CuAl2-type Ta2Ni by DFT-HSE06 (remark: doubtful: it includes the strain energy of another functional's geometry) -> formation enthalpy -0.2 eV/atom